First-principles data

With HSEsol, we obtain for Ba4IrO6 [#167] a max. atomic spin moment ms of 0.683 μ_B.